First-principles data

With transition-state theory with Eckart tunneling on PW6B95-D3(BJ)//ωB97X-D3(BJ), we obtain for the gas-phase reaction Pt(CH3O)(CH3)(CO)2 + CH3OH → Pt(CH3O)2(CO)2 + CH4 (remark: the same calculation in ωB97M-V missed its lab check on rates) a log₁₀ of the rate coefficient in cm³ molecule⁻¹ s⁻¹ at 100 °C in the high-pressure limit of -41.0, a log₁₀ of the rate coefficient in cm³ molecule⁻¹ s⁻¹ at 200 °C in the high-pressure limit of -35.6, a log₁₀ of the rate coefficient in cm³ molecule⁻¹ s⁻¹ at 300 °C in the high-pressure limit of -31.9 and a log₁₀ of the rate coefficient in cm³ molecule⁻¹ s⁻¹ at 400 °C in the high-pressure limit of -29.3.
With r2SCAN+rVV10, we obtain for a Si atom (in Cl3Si; bonded to 3 Cl, and to O of the surface) of the adsorbed product of the step Si2Cl6 → SiCl3* + SiCl3* (SiCl3 = trichlorosilyl) on Ru(0001)-p(2×2)-O (θ = 1/4, hcp sites) (coverage 0.99 × 10¹⁴ cm⁻²) (remark: the product may have lower forms) a shortest Si–Cl bond of 2.02 Å, a maximum Si–Cl bond length of 2.10 Å, a d(Si–O_surf) of 1.56 Å and a height above the topmost non-hydrogen atom of the adsorbate-free surface of 1.8 Å.